Crystal	Symmetry	Method	Remark	net spin moment [μB per atom]
monoclinic YBiFeMoO7	Cc	r2SCAN+rVV10	-	0.0
cubic CsNbN2	Fd-3m	HSE06	-	0.0
monoclinic Sr3Mo2Al3	Pm	r²SCAN	the magnetic order is undecided	0.0
triclinic In2IrO5	P-1	r²SCAN	-	0.0